triclinic Cs4NiO2Br3 [P-1, triclinic] by r2SCAN -> magnetic moment 0.10 Bohr magnetons per atom